Calculations on an In atom (neighbours O at 2.07, 2.15, 2.19, 2.29 and 2.42 Å; H at 1.91 Å; nearest metal In at 3.22 Å; 1.91 Å from the defect) at an O vacancy holding one H (charge -1; as H on metal; the missing O was bonded to 3 In; nearest metals In at 1.8 Å, In at 2.1 Å, In at 2.4 Å, In at 3.4 Å and In at 3.6 Å) in a-In-Zn-O (cation ratio In:Zn = 5:1) with r2SCAN ΔSCF (remark: not checked against measurements; a learned potential made the glass; it may ionize in a larger cell; metals trap two of the electrons, and in HSE06 such forms are almost never as stable as charge +1; without the cell's charged background, about 0.2 eV higher per unit of positive charge) yield an E_B(In 3d) − ⟨E_B(In 3d, defect-free film)⟩ of 0.11 eV.
Calculations on the band of the Si-C stretch of C bonded to two C and Si (mixed with the C-C stretch of CH bonded to two C; bend of CH bonded to two C; one mode per cell) at the reacting site after the step O-H* + SiPh(OMe)3 → O-SiPh(OMe)2* + MeOH on SiO2 (amorphous, surface OH: 4.1 nm⁻²) (simulation cell of 1.5 nm²) with rev-vdW-DF2 (remark: such values missed their lab check in r2SCAN+rVV10; one small patch, and a learned potential made the glass; the product may have lower forms) yield a harmonic frequency ω of 1117 1/cm.
With PBEsol on r2SCAN geometries, we obtain for Rh diffusion by exchange with a vacancy in RuAl in Pm-3m (Ru sublattice, paired with V_Ru, rich limits at the elemental references or the onset of spontaneous vacancy formation, other compounds not considered) (remark: the same calculation in r2SCAN missed its lab check; diffusion in real samples may be far faster) a diffusion activation energy at the equilibrium vacancy concentration under Ru-rich conditions of 4.08 eV and a diffusion activation energy at the equilibrium vacancy concentration under Al-rich conditions of 2.83 eV.
Calculations on the band of the antisymmetric deformation of CH3 bonded to N (the higher in wavenumber of 2 such; 2 modes per cell) at the reacting site before the step SiMe3* → SiMe2* + Me* (earlier: SiMe3(NMe2) dissociates at its bond to NMe2) on adsorbate-free Ir(111) (simulation cell of 1.0 nm²) with r2SCAN+rVV10 (remark: such values missed their lab check in r2SCAN+rVV10) yield an ω_harm (intensity-weighted mean) of 1468 1/cm and a harmonic frequency with H replaced by D of 1060 1/cm.
Calculations on decohesion at a (111) layer of lanthanum atoms substituting for rhodium in Rh in Fm-3m (La coverage 4.0 atoms nm⁻² or 1 per 4 primitive 1×1 cells, no net cell charge, cleavage through a 2.19 Å interlayer gap) with RPBE on rescaled r2SCAN geometries (remark: the same calculation in r2SCAN missed its lab check; may be of another magnetic state) yield a segregation energy per La atom from the bulk to the relaxed fracture surface (negative for an embrittler) of -2.67 eV and a relative change in relaxed cleavage energy compared with the pristine crystal of -45.6 %.
Calculations on CH2C* dissociation into CH2* and C* on the Al/Co-terminated CoAl(110) surface with harmonic transition-state theory on r2SCAN+rVV10//rev-vdW-DF2 (remark: the same calculation in rev-vdW-DF2 missed its lab check on barriers; the slab's lower magnetic state isn't used) yield a log10 of the reverse reaction rate per site in s⁻¹ at unit coverages and 300 °C of -2.5.
With RPBE//rev-vdW-DF2, we obtain for the decomposition of Ni(CH2CHCH2)2* to Ni(CH2CHCH2)* + CH2CHCH2* on the (110) face of NiAl terminated by both aluminum and nickel and carrying 12.8 Al adatoms per square nanometer (A = 0.94 nm²) (remark: the surface itself rearranges; it binds differently on the clean surface; the top lies below the separated reactants or products) a change in transition-state energy from the clean surface, with both energies relative to the gas of -1.37 eV.
Calculations on the ligand transfer Cl* + Hdmae → dmae* + HCl (dmae = 2-dimethylaminoethoxide), which hands dmae to a top Hf atom (originally bonded to 4 O and 3 Cl) on m-HfO2(-111) chlorinated to 9.2 Cl per nm² (cell area 1.31 nm²) with transition-state theory on ωB97M-V//r2SCAN+rVV10 (remark: r2SCAN+rVV10 missed its lab check on barriers; a lower path may exist; includes the strain of a crowded layer) yield a log10 of the rate per vacant site in s⁻¹ for barrier crossing from the gas phase, 1 Torr and 150 °C of -8.8, a log10 of the rate per vacant site in s⁻¹ for barrier crossing from the gas phase, 1 Torr and 250 °C of -7.2, a log10 of the rate per vacant site in s⁻¹ for barrier crossing from the gas phase, 1 Torr and 350 °C of -6.1, a log10 of the unimolecular rate constant in s⁻¹ at 150 °C, adsorbed state to transition state of -4.2, a log10 of the unimolecular rate constant in s⁻¹ at 250 °C, adsorbed state to transition state of -0.9 and a log10 of the unimolecular rate constant in s⁻¹ at 350 °C, adsorbed state to transition state of 1.4.
Calculations on a Zn atom (bonded to 4 O; 2.72 Å from the defect) at an O vacancy (charge +2; the missing O was bonded to 2 Ga and 2 Zn; nearest metals Zn at 2.1 Å, Ga at 2.5 Å, Ga at 2.6 Å, Ga at 2.6 Å and Zn at 2.7 Å) in a-Ga-Zn-O (cation ratio Ga:Zn = 1:2) with r2SCAN (remark: not checked against measurements; a learned potential made the glass; without the cell's charged background, about 0.2 eV higher per unit of positive charge; with the core hole its sign may differ) yield an initial-state Zn 1s binding energy relative to the average for zinc in the defect-free film of 0.00 eV and a Zn 1s binding energy shift in the initial-state approximation, relative to the same atom without the defect of 0.14 eV.
With HSE06 ΔSCF, we obtain for an added S atom (bonded to 3 Ga at 2.22 to 2.25 Å; 0.4 Å into the GaN from the interface at the N face (000-1) of GaN) at an N dangling bond (backed by three Ga) with S in place of the N (charge 0; 0.4 Å into the GaN from the interface at the N face (000-1) of GaN) in a stack of SiO2/GaN structure with polar interfaces (remark: atoms' shifts narrowly missed their lab check; one small model of the interface) a S 2p3/2 BE referenced to the GaN VBM (calibrated to a single experimental peak) of 160.07 eV.
Calculations on a Ga atom (bonded to 4 O; 2.85 Å from the defect) at interstitial H (charge -1; as H on metal; nearest metals In at 1.9 Å, Ga at 1.9 Å, Zn at 2.6 Å, Ga at 2.8 Å and Zn at 3.1 Å) in amorphous In-Ga-Zn oxide (In:Ga:Zn = 1:4:1) with HSE06 on r2SCAN geometries (remark: such values missed their lab check; a learned potential made the glass; usually not the lowest form at this charge; includes a lasting rearrangement of the glass) yield a C_Q(⁷¹Ga) of -20.4 MHz.
Calculations on Ga on As's site next to Mg on Ga's site in zinc-blende GaAs in F-43m (in its lowest form at each charge) with DD-r2SCAN yield a relaxation volume in charge state -1 with the Fermi level at the valence band maximum of 11.2 Å3, an Ω_rel for q = -1 with E_F at the conduction-band minimum of -7.0 Å3, a strain derivative of the defect formation energy, dE_f/dε, for biaxial tension in the (001) plane, q = -1, E_F at the VBM of -60 meV/%, a dE_f/dε for uniaxial stress ∥ [110] (ε > 0 in tension, q = -1, E_F = E_VBM, min. over orientations) of -67 meV/% and a max. dE_f/dε over orientations (uniaxial stress ∥ [110], tensile ε > 0, q = -1, E_F = E_VBM) of 8 meV/%.
With r2SCAN on r2SCAN+rVV10 geometries, we obtain for reacted dicobalt hexacarbonyl tert-butylacetylene (rearranged) on p(2×1)-O/Mo(110) (0.5 ML, threefold hollow) (adsorbate coverage of 0.55 per nm²) (remark: other products may be lower) an adsorbate-modified work function of 4.64 eV.
Calculations on a Ga atom (bonded to 4 O; 3.77 Å from the defect) at interstitial H (charge -1; as H on metal; nearest metals Zn at 1.5 Å, Zn at 2.0 Å, Zn at 2.7 Å, Zn at 2.8 Å and Zn at 3.0 Å) in a-Ga-Zn-O (cation ratio Ga:Zn = 1:5) with HSE06 on r2SCAN geometries (remark: such values missed their lab check; a learned potential made the glass; usually not the lowest form at this charge) yield a C_Q(⁷¹Ga) of 12.0 MHz.
With r2SCAN ΔSCF, we obtain for a Zn atom (with a share of the trapped electrons; neighbours O at 1.98, 2.03 and 2.08 Å; nearest metal Zn at 2.49 Å; 2.49 Å from the defect) at interstitial H (charge -1; as a hydroxyl; nearest metals Zn at 2.2 Å, Zn at 2.4 Å, Zn at 2.5 Å, Zn at 2.5 Å and Zn at 2.6 Å) in a-In-Zn-O (cation ratio In:Zn = 1:3) (remark: not checked against measurements; a learned potential made the glass; it may ionize in a larger cell; metals trap two of the electrons, and in HSE06 such forms are almost never as stable as charge +1; without the cell's charged background, about 0.2 eV higher per unit of positive charge) an E_B(Zn 2p) − ⟨E_B(Zn 2p, defect-free film)⟩ of 0.24 eV.
Calculations on the reaction O-In(NMe2)2* + H2O → O-In(NMe2)(OH)* + HNMe2 (co-reactant's ligand exchange; following O-H* + In(NMe2)3 → O-In(NMe2)2* + HNMe2; the grafted In is bonded to two O of the surface) on OH-covered bixbyite In2O3(111), bridging OH site density 3.4 per nm² (surface supercell of 1.78 nm²) with r2SCAN+rVV10 yield a d_In-O (new bond, final state) of 2.04 Å and a d_H-O (new bond, final state) of 0.99 Å.